DFT results

According to r2SCAN+rVV10//rev-vdW-DF2, the reaction CoCp2(g) + 10 HCOOH(g) → Co(s) + 20 CO(g) + 15 H2(g) (remark: this method missed its lab check, putting depositions too far uphill) has an electronic energy of reaction of 25.08 eV, a free energy of reaction, ΔG$_{r}$, at 200 °C and a partial pressure of 1 bar for each gas of 5.24 eV, a free energy of reaction, ΔG$_{r}$, at 300 °C and a partial pressure of 1 bar for each gas of 1.92 eV and a free energy of reaction, ΔG$_{r}$, at 400 °C and a partial pressure of 1 bar for each gas of -1.42 eV.
According to rev-vdW-DF2, the reaction Sc(acac)3(g) + SiH3CH3(g) → ScSi(s) + 9/4 CH3C(O)CHCCH2(g) + 15/4 CO(g) + 19/4 H2(g) + CH4(g) (acac: acetylacetonate) (remark: this method missed its lab check, putting depositions too far uphill) has an electronic energy of reaction of 14.43 eV, a free energy of reaction, ΔG$_{r}$, at 200 °C and a partial pressure of 1 bar for each gas of 6.31 eV, a free energy of reaction, ΔG$_{r}$, at 300 °C and a partial pressure of 1 bar for each gas of 4.88 eV and a free energy of reaction, ΔG$_{r}$, at 400 °C and a partial pressure of 1 bar for each gas of 3.44 eV.
According to rev-vdW-DF2, the reaction 1/2 Al(CH3CH(CH2)CH3)3(g) + IrCl(CO)3(g) → Ir(s) + 1/2 Al(CH3CH(CH2)CH3)Cl2(g) + CH3C(CH2)CH3(g) + 3 CO(g) + 1/2 H2(g) (remark: this method missed its lab check, putting depositions too far uphill) has an electronic energy of reaction of 1.52 eV, a free energy of reaction, ΔG$_{r}$, at 200 °C and a partial pressure of 1 bar for each gas of -1.15 eV, a free energy of reaction, ΔG$_{r}$, at 300 °C and a partial pressure of 1 bar for each gas of -1.64 eV and a free energy of reaction, ΔG$_{r}$, at 400 °C and a partial pressure of 1 bar for each gas of -2.13 eV.
At the optB88-vdW//rev-vdW-DF2 level, the reaction TiCpCl3(g) + 7/2 SiH3N(CH3)2(g) → TiSi2(s) + 7/2 CH3NCH2(g) + 3/2 SiCl2(g) + 5/2 C2H2(g) + 7 H2(g) (remark: this method missed its lab check, putting depositions too far uphill) shows an electronic energy of reaction of 13.26 eV, a free energy of reaction, ΔG$_{r}$, at 200 °C and a partial pressure of 1 bar for each gas of 5.67 eV, a free energy of reaction, ΔG$_{r}$, at 300 °C and a partial pressure of 1 bar for each gas of 4.33 eV and a free energy of reaction, ΔG$_{r}$, at 400 °C and a partial pressure of 1 bar for each gas of 2.97 eV.
At the r2SCAN+rVV10//rev-vdW-DF2 level, the reaction 13/6 [Al(N(CH3)2)3]2(g) + ZrCl4(g) → ZrAl3(s) + 4/3 AlCl3(g) + 13 CH3NCH2(g) + 13/2 H2(g) (remark: this method missed its lab check, putting depositions too far uphill) shows an electronic energy of reaction of 24.68 eV, a free energy of reaction, ΔG$_{r}$, at 200 °C and a partial pressure of 1 bar for each gas of 9.08 eV, a free energy of reaction, ΔG$_{r}$, at 300 °C and a partial pressure of 1 bar for each gas of 6.34 eV and a free energy of reaction, ΔG$_{r}$, at 400 °C and a partial pressure of 1 bar for each gas of 3.60 eV.
According to rev-vdW-DF2, the reaction Ni(tmeda)Cl2(g) + 2 AlH3(N(CH3)3)(g) → Ni(s) + 2 AlCl(g) + 2 N(CH3)3(g) + 2 C2H2(g) + 2 HCN(g) + 8 H2(g) (tmeda: tetramethylethylenediamine) (remark: this method missed its lab check, putting depositions too far uphill) has an electronic energy of reaction of 11.15 eV, a free energy of reaction, ΔG$_{r}$, at 200 °C and a partial pressure of 1 bar for each gas of 0.54 eV, a free energy of reaction, ΔG$_{r}$, at 300 °C and a partial pressure of 1 bar for each gas of -1.32 eV and a free energy of reaction, ΔG$_{r}$, at 400 °C and a partial pressure of 1 bar for each gas of -3.19 eV.
At the optB88-vdW//rev-vdW-DF2 level, the reaction Cu(hfac)(cod)(g) + 4/3 (CH3)3CNH2(g) → Cu(s) + 11/8 cyclo[CHCHCHCHCHCHCHCH](g) + 4/3 CH3C(CH2)CH3(g) + 2 CO(g) + 2/3 N2(g) + 6 HF(g) (cod: 1,5-cyclooctadiene, hfac: hexafluoroacetylacetonate) (remark: this method missed its lab check, putting depositions too far uphill) shows an electronic energy of reaction of 3.99 eV, a free energy of reaction, ΔG$_{r}$, at 200 °C and a partial pressure of 1 bar for each gas of -3.48 eV, a free energy of reaction, ΔG$_{r}$, at 300 °C and a partial pressure of 1 bar for each gas of -4.88 eV and a free energy of reaction, ΔG$_{r}$, at 400 °C and a partial pressure of 1 bar for each gas of -6.28 eV.
According to r2SCAN+rVV10//rev-vdW-DF2, the reaction Ru(chd)(CO)3(g) + 1/2 O2(g) → Ru(s) + C6H6(g) + 3 CO(g) + H2O(g) (chd: 1,3-cyclohexadiene) (remark: this method missed its lab check, putting depositions too far uphill) has an electronic energy of reaction of 0.41 eV, a free energy of reaction, ΔG$_{r}$, at 200 °C and a partial pressure of 1 bar for each gas of -2.20 eV, a free energy of reaction, ΔG$_{r}$, at 300 °C and a partial pressure of 1 bar for each gas of -2.70 eV and a free energy of reaction, ΔG$_{r}$, at 400 °C and a partial pressure of 1 bar for each gas of -3.19 eV.
At the rev-vdW-DF2 level, the molybdenum growth reaction MoCl$_{5}$(gas) + 5/8 Si$_{2}$H$_{6}$(gas) → Mo(solid) + 5/4 SiCl$_{4}$(gas) + 15/8 H$_{2}$(gas) (remark: this method missed its lab check, putting depositions too far uphill) shows an electronic energy of reaction of -3.35 eV, a free energy of reaction, ΔG$_{r}$, at 200 °C and a partial pressure of 1 bar for each gas of -3.98 eV, a free energy of reaction, ΔG$_{r}$, at 300 °C and a partial pressure of 1 bar for each gas of -4.10 eV and a free energy of reaction, ΔG$_{r}$, at 400 °C and a partial pressure of 1 bar for each gas of -4.22 eV.
At the RPBE//rev-vdW-DF2 level, MoI$_{4}$(g) + 4/3 Si$_{3}$H$_{8}$(g) → MoSi$_{2}$(s) + 2 SiI$_{2}$(g) + 16/3 H$_{2}$(g) (remark: this method missed its lab check, putting depositions too far uphill) shows an electronic energy of reaction of -0.59 eV, a free energy of reaction, ΔG$_{r}$, at 200 °C and a partial pressure of 1 bar for each gas of -3.42 eV, a free energy of reaction, ΔG$_{r}$, at 300 °C and a partial pressure of 1 bar for each gas of -3.94 eV and a free energy of reaction, ΔG$_{r}$, at 400 °C and a partial pressure of 1 bar for each gas of -4.47 eV.
According to rev-vdW-DF2, HfI$_{4}$(gas) + SiCl$_{4}$(gas) + 4 H$_{2}$(gas) → HfSi(solid) + 4 HCl(gas) + 4 HI(gas) (remark: this method missed its lab check, putting depositions too far uphill) has an electronic energy of reaction of 6.29 eV, a free energy of reaction, ΔG$_{r}$, at 200 °C and a partial pressure of 1 bar for each gas of 4.72 eV, a free energy of reaction, ΔG$_{r}$, at 300 °C and a partial pressure of 1 bar for each gas of 4.42 eV and a free energy of reaction, ΔG$_{r}$, at 400 °C and a partial pressure of 1 bar for each gas of 4.12 eV.
At the rev-vdW-DF2 level, the reaction Rh(hfac)(CO)2(g) + 1/2 CH3OH(g) → Rh(s) + 1/2 Hhfac(g) + CF3CHO(g) + 1/4 C2H4(g) + 5/2 CO(g) (Hhfac: hexafluoroacetylacetone (enol), hfac: hexafluoroacetylacetonate) (remark: this method missed its lab check, putting depositions too far uphill) shows an electronic energy of reaction of 2.46 eV, a free energy of reaction, ΔG$_{r}$, at 200 °C and a partial pressure of 1 bar for each gas of 0.14 eV, a free energy of reaction, ΔG$_{r}$, at 300 °C and a partial pressure of 1 bar for each gas of -0.30 eV and a free energy of reaction, ΔG$_{r}$, at 400 °C and a partial pressure of 1 bar for each gas of -0.73 eV.
According to RPBE//rev-vdW-DF2, the reaction 3 WOF4(g) + 3/4 (CH3)3CNH2(g) → W(s) + 2 WF6(g) + 3 CO(g) + 33/8 H2(g) + 3/8 N2(g) (remark: this method missed its lab check, putting depositions too far uphill) has an electronic energy of reaction of 7.53 eV, a free energy of reaction, ΔG$_{r}$, at 200 °C and a partial pressure of 1 bar for each gas of 3.02 eV, a free energy of reaction, ΔG$_{r}$, at 300 °C and a partial pressure of 1 bar for each gas of 2.28 eV and a free energy of reaction, ΔG$_{r}$, at 400 °C and a partial pressure of 1 bar for each gas of 1.53 eV.
At the rev-vdW-DF2 level, the reaction 5 MoOCl4(g) + 13/3 Si3H8(g) → Mo5Si3(s) + 5 SiCl4(g) + 5 SiO(g) + 52/3 H2(g) (remark: this method missed its lab check, putting depositions too far uphill) shows an electronic energy of reaction of -9.60 eV, a free energy of reaction, ΔG$_{r}$, at 200 °C and a partial pressure of 1 bar for each gas of -19.58 eV, a free energy of reaction, ΔG$_{r}$, at 300 °C and a partial pressure of 1 bar for each gas of -21.46 eV and a free energy of reaction, ΔG$_{r}$, at 400 °C and a partial pressure of 1 bar for each gas of -23.34 eV.
According to RPBE//rev-vdW-DF2, the reaction PtF6(g) + 2 NH3(g) → Pt(s) + N2(g) + 6 HF(g) (remark: this method missed its lab check, putting depositions too far uphill) has an electronic energy of reaction of -6.97 eV, a free energy of reaction, ΔG$_{r}$, at 200 °C and a partial pressure of 1 bar for each gas of -9.80 eV, a free energy of reaction, ΔG$_{r}$, at 300 °C and a partial pressure of 1 bar for each gas of -10.34 eV and a free energy of reaction, ΔG$_{r}$, at 400 °C and a partial pressure of 1 bar for each gas of -10.88 eV.